Computed values

compound & symmetry & system & method & remark & ΔE$_{sub}$ [eV] \\
\hline
Co$_{2}$B & I4/mcm & phosphorus at the boron position, substituted fraction x = 1/8 & vdW-DF-cx & doubtful: it includes the strain energy of another functional's geometry & 0.21 \\
GeSb2Te4 & R3m & Se substituting for Ge, 1 in 4 & rVV10 & doubtful & 0.81 \\
Ra2VNbO6 & I4/mmm & Gd substituting for Ra, 1 in 6 & PBEsol & not the ground state; doubtful & -0.24 \\
InGa$_{5}$P$_{4}$As$_{2}$ & C222 & silicon at the gallium position (site 1 of 3), substituted fraction x = 1/10 & vdW-DF2 & doubtful: it includes the strain energy of another functional's geometry & 1.28 \\
Cs$_{4}$AuHCl$_{2}$ & P2/m & iodine at the chlorine position (site 1 of 2), substituted fraction x = 1/8 & PBEsol & - & 0.65 \\
Ir$_{3}$RhAl$_{4}$ & I4/mmm & zinc at the aluminum position, substituted fraction x = 1/16 & PBEsol & - & 0.92 \\
Ag2GaBSe4 & I-4 & Al substituting for Ga, 1 in 4 & r2SCAN & - & -0.75 \\
D022 NbAl$_{3}$ & I4/mmm & tantalum at the aluminum position (site 2 of 2), substituted fraction x = 1/27 & r²SCAN+SOC & - & 2.01 \\
BaSrAg$_{2}$Te$_{2}$F$_{2}$ & P4mm & lead at the strontium position, substituted fraction x = 1/4 & HSE06 & doubtful: it includes the strain energy of another functional's geometry & 3.97 \\
InAl$_{3}$B$_{2}$As$_{6}$ & P1 & gallium at the boron position (site 1 of 2), substituted fraction x = 1/8 & LDA & doubtful: it includes the strain energy of another functional's geometry & -2.26 \\
Ag$_{3}$AuSe$_{2}$ & I4$_{1}$32 & magnesium at the gold position, substituted fraction x = 1/4 & optB86b-vdW & doubtful: it includes the strain energy of another functional's geometry & -0.78 \\
Nb2MoCN2 & #156 & Sb_Nb (next to 3 C and 3 N), 1 in 8 & HSE06 & - & 5.59 \\
Zr$_{2}$ZnSi & C2 & hafnium at the zirconium position (next to 3 Si and 4 Zn), substituted fraction x = 1/14 & HSE06 & - & 0.20 \\
In$_{3}$Au$_{3}$PdSn$_{2}$ & P3m1 & antimony at the tin position (10-fold site), substituted fraction x = 1/8 & r2SCAN & - & 0.31 \\
α-Li$_{3}$N & - & sulfur at the nitrogen position, substituted fraction x = 1/8 & PBEsol & - & -1.13 \\
NaCNS & Pnma & P substituting for S, 1 in 8 & SevenNet-l3i5 (machine-learned potential) & - & 1.58 \\
NbS & P$\bar{3}$m1 & sodium at the niobium position, substituted fraction x = 1/18 & r2SCAN & - & -0.60 \\
Ni3Sn-type Ti$_{3}$In & - & bismuth at the indium position, substituted fraction x = 1/6 & PET-MAD-S 1.6 (machine-learned potential) & - & -0.02 \\
TiNb2Mo5 & I4/mmm & Ta substituting for Ti, 1 in 4 & BEEF-vdW & doubtful: it includes the strain energy of another functional's geometry & -0.17 \\
BaGa2Se4 & Cccm & I substituting for Se (site 1 of 2), 1 in 16 & r2SCAN & - & 1.64 \\
NbPd$_{2}$Al$_{3}$ & P4/mmm & vanadium at the niobium position, substituted fraction x = 1/4 & PBEsol & - & 0.45 \\
rock-salt SnTe & - & iodine at the tellurium position, substituted fraction x = 1/16 & HSE06 & doubtful & 0.61 \\
MoCuAl$_{4}$ & P4/mmm & iron at the copper position, substituted fraction x = 1/4 & WC & doubtful: it includes the strain energy of another functional's geometry & 0.83 \\
EuRu2P2 & I4/mmm & Cu substituting for Ru, 1 in 10 & PBEsol & - & 1.65 \\